Simulation summary

formula  space group  system  theory  remark  result
aqueous cleavage of the Si-O bond of SiF-O at a corner of the cube Si8O12, whose other corners bear H (a cluster model of SiO2) by HF  -  with 3 extra explicit water molecules and 1 M etchant, via an associative route  r2SCAN-D4/SMD//B3LYP-D4  this method missed its lab check  Gibbs energy of the reactant complex relative to the separated reactants (25 °C) 28.4 kJ/mol; Gibbs energy of the first transition state relative to the separated reactants (Si-F forms and 2 H transfers, 25 °C) 58.0 kJ/mol; Gibbs energy of the first intermediate relative to the separated reactants (adduct, 25 °C) 40.5 kJ/mol; Gibbs energy of the second transition state relative to the separated reactants (H transfer, 25 °C) 47.2 kJ/mol; Gibbs energy of the second intermediate relative to the separated reactants (adduct, 25 °C) 50.5 kJ/mol; Gibbs energy of the third transition state relative to the separated reactants (Si-O breaks, 25 °C) 53.0 kJ/mol
Rh  Fm$\bar{3}$m  cleavage fracture on a (111) plane decorated with Se_Rh substitutional defects, 4.0 Se atoms/nm² (1 per 4 primitive surface cells), charge-neutral supercell, cleaved between atomic layers 2.19 Å apart  PBEsol on rescaled r2SCAN geometries  not checked against measurements; may be of another magnetic state  change in the rigid work of separation per Se atom (from the pure crystal's) -1.67 eV; peak traction (in rigid separation, estimated at r2SCAN's peak opening) 29.1 GPa; relative change in the peak traction (from the pure crystal's, estimated at r2SCAN's peak opening) -23.0 %
an adlayer of EtCp on Ir(100)  -  1.19 nm² cell  RPBE//rev-vdW-DF2  not checked against measurements  mean formation energy per adsorbate (0.8 per nm², against CH4(g) and H2(g)) 6.41 eV; mean formation energy per adsorbate (1.7 per nm², against CH4(g) and H2(g)) 6.62 eV; mean formation energy per adsorbate (2.5 per nm², against CH4(g) and H2(g)) 6.90 eV; mean formation energy per adsorbate (3.4 per nm², against CH4(g) and H2(g)) 7.41 eV
aqueous [Ce(C2H5NO2)2(OH)2(H2O)4]²⁺  -  dodecahedral, singlet, ligand bound by 2 carboxyl O, protonated at amine N ×2; ligand, in any protonation state: glycinate  ωB97M-V/SMD//B3LYP-D4 with no outer waters  -  lowest Wiberg bond order from Ce to the ligand's carboxyl O 0.46; highest Wiberg bond order from Ce to the ligand's carboxyl O 0.47; lowest Wiberg bond order from Ce to hydroxide 1.14; highest Wiberg bond order from Ce to hydroxide 1.17; lowest Wiberg bond order from Ce to water 0.24; highest Wiberg bond order from Ce to water 0.32
F on O's site in amorphous In-Zn oxide (In:Zn = 2:1)  -  at an O site originally bonded to Zn at 1.89 Å, Zn at 1.98 Å, In at 2.15 Å, In at 2.18 Å, Fermi level at the conduction band minimum, against ½F2 and ½O2  HSE06 (relaxed in HSE06)  a learned potential made the glass; not checked against measurements; one site in one model; includes a lasting rearrangement of the glass  formation energy (charge +1) -1.45 eV
hydroxylated (001)-oriented monoclinic HfO$_2$ surface with 7.6 × 10¹⁴ bridging OH/cm²  -  band of the antisymmetric Hf-O stretch of O bonded to three Hf (mixed with the skeletal bend at Hf bonded to three Cl and three O; the lower in wavenumber of 2 such; one mode per cell) at the reacting site before the step O-H* + O-HfCl3* → (O)2HfCl2* + HCl (earlier: HfCl4 binds at O-H and loses Cl as HCl; one surface proton had also moved), 1.1 nm² surface cell  rev-vdW-DF2  not checked against measurements; less sure, as it couples to atoms that were held  infrared intensity (per cell, field normal to the surface) 15 km/mol
amorphous indium gallium zinc oxide with an atomic ratio of In:Ga:Zn = 1:2:1  -  Ga atom (bonded to 4 O; 3.32 Å from the defect) at interstitial H (charge +1; as a hydroxyl; nearest metals Ga at 2.4 Å, Zn at 2.6 Å, Ga at 2.7 Å, Ga at 3.3 Å and In at 3.4 Å)  HSE06 on r2SCAN geometries  such values missed their lab check; a learned potential made the glass; the sign means little, as η is near 1  quadrupole coupling C_Q of ⁷¹Ga -12.0 MHz
(Zn, Zr)-codoped w-GaN with Zn on 8.33% and Zr on 8.33% of cation sites  -  (0001) film, biaxial strain ε = +2%, one quasi-random cation arrangement in a Ga$_{40}$Zn$_4$Zr$_4$N$_{48}$ cell  r2SCAN+rVV10  not checked against measurements  lattice constant a 3.288 Å; lattice constant c 5.127 Å
Ga$_2$O$_3$ in the amorphous phase  -  O atom (bonded to 3 Ga at 1.88 to 1.94 Å) (the higher in coupling of 2 such), quenched, defect-free, sample ID 7  r2SCAN with semicore states  such values missed their lab check; a learned potential made the glass  quadrupole coupling C_Q of ¹⁷O 6.84 MHz
GaAl$_3$P$_4$  P$\bar{4}$3m  boron replacing phosphorus (B$_{\mathrm{P}}$), alloy with an ordered atomic arrangement  HSE  -  emission width at 300 K (electron capture at charge -1) 0.36 eV
reaction CO* → C* + O* on Al/Co-terminated CoAl(110) precovered with 6.6 O per nm²  -  supercell area of 0.91 nm²  rev-vdW-DF2  -  C-O distance in the transition state (breaking bond) 1.74 Å; magnitude of the transition state's imaginary frequency (rigid slab) 409 cm-1; net Bader charge on the adsorbate in the transition state -1.99 e; zero-point correction to the forward barrier -0.07 eV
wurtzite AlN  P63mc  Be on Al's site next to Zr on Al's site, charge +1, spin 1/2, about C1 symmetry, nucleus: Zr with 5 N at 2.02 to 2.90 Å, part of the defect, 3.79 Å from the atom with the most spin  DD-PBE0 on HSE06 geometries  -  net spin on the atom (in its Voronoi cell) -0.001 electrons
SnS-type single-layer SiGeSeTe (top sublayer Si + Te, bottom sublayer Ge + Se)  -  energy-minimized from a polar starting model  r²SCAN  not checked against measurements; the polarization's branch is taken from another method; another form is lower than the polar one  in-plane 2D polarization 479 pC/m; effective charge of a metal atom over its polar displacement 5.5 e
(2×1) Si$_{0.5}$Ge$_{0.5}$(100) with one hydrogen atom chemisorbed on each atom of the surface dimers  -  etch step H2O2(g) → H2O (near the surface, with no covalent bond to it) + O (on the site's neighbour Ge and a further Ge), with the surface's Ge-Ge parted (the first reaction of H2O2 near the Si-Ge back bond of (*Ge)(*GeH)(*Si)SiH), near the site: one Ge that starts bonded to Si at 2.40, Ge at 2.43, Ge at 2.45 and Ge at 2.45 Å, 1.22 nm² cell  r2SCAN+rVV10  not checked against measurements; a structure isn't fully relaxed; one random arrangement of the alloy  reaction energy (from the separated reactants to the product) -1.43 eV
antiferrodistortive SrTiO$_3$  -  palladium replacing titanium (Pd$_{\mathrm{Ti}}$), charge -1, spin 1/2, about C1 symmetry, nucleus: Pd with 6 O at 1.99 to 2.13 Å, part of the defect and with the most spin  DD-PBE0 on HSE06 geometries  transition-metal guests' couplings missed their lab check; some of the distortion may be the host's own; the orbital term is left out, and may be large  axial ¹⁰⁵Pd hyperfine coupling b (A∥ = a + 2b) -38.1 MHz
ligand-exchange equilibrium [RuO(OH)$_4$] + C$_2$H$_5$NO$_2$ ⇌ [RuO$_3$(C$_2$H$_5$NO$_2$)(H$_2$O)] + H$_2$O in water  -  ligand, in any protonation state: glycinate  ωB97M-V/SMD//B3LYP-D4 with 12 explicit outer waters  not checked against measurements, and ωB97M-V/SMD's mean absolute error on binding constants is 2.5 log units; a structure keeps a stray imaginary mode  log10 of the equilibrium constant at 25 °C 2.5; standard Gibbs energy of reaction at 25 °C -14.3 kJ/mol
SiH$_3$ on Si-terminated NiSi$_2$(111) with a preadsorbed PF$_3$ density of 1.7 × 10¹⁴ cm⁻²  -  supercell area of 1.15 nm²  r2SCAN+rVV10//rev-vdW-DF2  the same calculation in rev-vdW-DF2 missed its lab check on clean surfaces; an adsorbed state may be short-lived  formation energy (against SiH4(g) and H2(g)) -0.79 eV; change in adsorption energy from the clean surface (positive if weaker) -0.03 eV
bare Co(0001)  -  C atom (in C6H14N; bonded to 3 H and C; one of 4 alike) of the adsorbed product of the step SiH3(NiPr2) → SiH3* + NiPr2*, coverage 1.19 per nm²  r2SCAN+rVV10  the product may have lower forms  bond length C-H 1.09 Å; bond length C-C 1.53 Å; height above the adsorbate-free surface's top heavy atom 3.3 Å
short-circuited Pt/o-Hf$_{0.5}$Zr$_{0.5}$O$_2$/Pt heterostructure (polar Pca2_1 phase, all layers (111)-oriented)  -  6 cation planes thick, ordered alloy, fcc Pt strained to fit the film, abrupt single-domain model, polarization counted from cubic fluorite, with Si in place of all the outermost cations at its top interface  PBEsol on r2SCAN+rVV10 geometries  not checked against measurements; an electrode reconstructed; rough, as the potential in the film isn't linear; such voltages were far off in lab checks, mostly with the wrong sign  built-in voltage (top electron barrier minus bottom, at zero displacement field) 0.53 V
LiF(100) surface  -  ligand transfer F* + SiCl(CH3)3 → Cl* + SiF(CH3)3, which hands Cl to a top Li atom (originally bonded to 5 F), 1.18 nm² supercell  rev-vdW-DF2//r2SCAN+rVV10  r2SCAN+rVV10 missed its lab check on barriers  activation barrier (from the adsorbed state) 1.35 eV; transition-state energy (relative to the separated reactants) 1.07 eV; reverse barrier (from the adsorbed products) 0.56 eV
initially bare Si(100), with buckled dimers (p(2×2)), after adsorbing 10.2 S per nm²  -  removal of one surface atom as SiS(g), 1.18 nm² cell  rev-vdW-DF2//r2SCAN+rVV10  not checked against measurements; a rebuilt layer, which a real surface needn't reach; an upper bound  removal energy (at the easiest site found, with any ligands taken from the surface) 3.50 eV
4H-SiC  P63mc  Cd on Si's site, 4H polytype, hexagonal (h) Si site, charge +1, 3 unpaired electrons, no free-carrier scattering, 1e20 defects/cm³, averaged over directions  PBEsol (partly with r2SCAN force constants) + T-matrix and Boltzmann transport  the same calculation in r2SCAN missed its lab check on dopants that give free carriers; the defect's scattering is probably a little low; leaves out scattering by the defect's spin or reorientation; from a small supercell, whose images affect the defect strongly; sensitive to a small gap between the defect's levels  reduction of the lattice thermal conductivity at 300 K 66 %; added thermal resistivity at 300 K 4.5 m K/kW
surface step Mo(C$_6$H$_6$)$_2$* → Mo(cyclo[CCHCHCHCHCH])(C$_6$H$_6$)* + H* on an Mo(321) surface pre-dosed with 1.2 C$_6$H$_6$ per nm²  -  supercell area of 1.67 nm²  harmonic transition-state theory on optB88-vdW//rev-vdW-DF2  the same calculation in rev-vdW-DF2 missed its lab check on clean surfaces' barriers; DFT didn't follow the whole path; may be too fast, as any rise to the separated fragments isn't counted  log10 of the reaction probability per collision from the gas (300 °C, if the layer doesn't block it) 0.0
InP  -  oxygen–beryllium complex (O$_{\mathrm{P}}$–Be$_{\mathrm{In}}$), charge +2, Cs symmetry, local vibrational mode: the 7th highest of 8 found about its light atoms, in a phonon gap  r²SCAN  its lab check passed, but had no case like this  harmonic wavenumber 254 cm-1; harmonic wavenumber (¹⁸O in place of ¹⁶O at the defect's O) 253 cm-1